- CO2 (P42/mnm), at 9 GPa: r2SCAN enthalpy relative to the P6222 structure 840.1 meV/atom